hexagonal Fe6Ge6Hf (P6/mmm) was studied in DFT (PBEsol) (remark: not the ground state), where its net magnetic moment equals 0.6 μB per atom.
monoclinic C2Fe5Ni (C2) was studied in DFT (PBE), where its net magnetic moment equals 1.2 μB per atom.
Within DFT (PBEsol), tetragonal GdNiSi (P4/nmm) is found to have a net magnetic moment of 2.5 μB per atom.
Within DFT (LDA), monoclinic Au2Fe3Ni3 (P2/m) is found to have a net magnetic moment of 1.2 μB per atom.